gaseous IrO3, name: iridium trioxide; ωB97M-V//ωB97X-D3(BJ); O 2p share of the extra electron's orbital in the relaxed anion 59 %; Ir 5d share of the extra electron's orbital in the relaxed anion 40 %; root-mean-square radius of the extra electron's orbital in the relaxed anion 1.4 Å
gaseous PO2, name: phosphorus dioxide; ωB97M-V//ωB97X-D3(BJ); O 2p share of the extra electron's orbital in the relaxed anion 52 %; P 3s share of the extra electron's orbital in the relaxed anion 25 %; P 3p share of the extra electron's orbital in the relaxed anion 14 %; share of the extra electron's orbital in the relaxed anion that lies outside the free atoms' occupied shells 9 %; root-mean-square radius of the extra electron's orbital in the relaxed anion 1.6 Å